Computed values

Calculations on FeNiRh in Imm2 with r²SCAN yield an interband ε$_2$ at 3 eV of 19 and an interband ε$_2$ at 5 eV of 6.1.

With r²SCAN, we obtain for AlRhRuY$_2$ in Imm2 an interband ε$_2$ at 0.5 eV of 40, an interband ε$_2$ at 0.75 eV of 49, an interband ε$_2$ at 1 eV of 31, an interband ε$_2$ at 1.25 eV of 21, an interband ε$_2$ at 1.5 eV of 20 and an interband ε$_2$ at 2 eV of 15.

Calculations on B$_2$Ru$_5$Zr$_3$ in P4/mbm with r²SCAN yield an interband ε$_2$ at 3 eV of 25 and an interband ε$_2$ at 5 eV of 15.

With r²SCAN, we obtain for Hf2Rh5Ir in Pbam an interband ε$_2$ at 0.5 eV of 41, an interband ε$_2$ at 0.75 eV of 35, an interband ε$_2$ at 1 eV of 51, an interband ε$_2$ at 1.25 eV of 45, an interband ε$_2$ at 1.5 eV of 36 and an interband ε$_2$ at 2 eV of 20.

Calculations on BaRh12P6 in R-3m with r²SCAN yield an interband ε$_2$ at 0.5 eV of 55, an interband ε$_2$ at 0.75 eV of 46, an interband ε$_2$ at 1 eV of 25, an interband ε$_2$ at 1.25 eV of 21, an interband ε$_2$ at 1.5 eV of 17 and an interband ε$_2$ at 2 eV of 17.

With r²SCAN, we obtain for BaGaGeSr in Amm2 an interband ε$_2$ at 3 eV of 13 and an interband ε$_2$ at 5 eV of 5.3.

With r²SCAN, we obtain for Mo$_3$NbTi$_2$ in Cmmm an interband ε$_2$ at 3 eV of 19 and an interband ε$_2$ at 5 eV of 15.

With r²SCAN, we obtain for CaPd4Ge2 in P42/mnm an interband ε$_2$ at 3 eV of 8.2 and an interband ε$_2$ at 5 eV of 5.2.

Calculations on PSe$_2$Te$_3$Y$_6$ in C2/m with r²SCAN+rVV10 yield an interband ε$_2$ at 0.5 eV of 33, an interband ε$_2$ at 0.75 eV of 18, an interband ε$_2$ at 1 eV of 18, an interband ε$_2$ at 1.25 eV of 9.8, an interband ε$_2$ at 1.5 eV of 14 and an interband ε$_2$ at 2 eV of 6.5.

Calculations on AsS$_2$Sn$_6$Te$_3$ in C2/m with r²SCAN+rVV10 yield an interband ε$_2$ at 0.5 eV of 25, an interband ε$_2$ at 0.75 eV of 9.8, an interband ε$_2$ at 1 eV of 11, an interband ε$_2$ at 1.25 eV of 26, an interband ε$_2$ at 1.5 eV of 46 and an interband ε$_2$ at 2 eV of 48.

Calculations on Ag$_9$BaSr$_2$ in R$\bar{3}$m with r²SCAN yield an interband ε$_2$ at 3 eV of 2.7 and an interband ε$_2$ at 5 eV of 4.2.

Calculations on Ba$_2$BiGaSb in Pmmn with r²SCAN+rVV10 yield an interband ε$_2$ at 0.5 eV of 2.7, an interband ε$_2$ at 0.75 eV of 1.5, an interband ε$_2$ at 1 eV of 2.5, an interband ε$_2$ at 1.25 eV of 4.4, an interband ε$_2$ at 1.5 eV of 8.1 and an interband ε$_2$ at 2 eV of 10.